Computed values

* Al<sub>3</sub>Sc<sub>4</sub>Sn (space group Pmm2, orthorhombic): DFT-r2SCAN abs. cross section per particle volume (small sphere in water, 400–700 nm) 21 μm²/μm³, abs. cross section per particle volume (small sphere in water, 700–1350 nm) 7.6 μm²/μm³
* PtRhZn (space group Pm, monoclinic): DFT-r2SCAN abs. cross section per particle volume (small sphere in water, 400–700 nm) 15 μm²/μm³, abs. cross section per particle volume (small sphere in water, 700–1350 nm) 3.0 μm²/μm³
* BaIn<sub>6</sub> (space group Cmcm, orthorhombic): DFT-r2SCAN abs. cross section per particle volume (small sphere in water, 400–700 nm) 12 μm²/μm³, abs. cross section per particle volume (small sphere in water, 700–1350 nm) 3.2 μm²/μm³
* SbSe<sub>2</sub>Te<sub>3</sub>Y<sub>6</sub> (space group C2/m, monoclinic): r2SCAN+rVV10 abs. cross section per particle volume (small sphere in water, 400–700 nm) 22 μm²/μm³, abs. cross section per particle volume (small sphere in water, 700–1350 nm) 15 μm²/μm³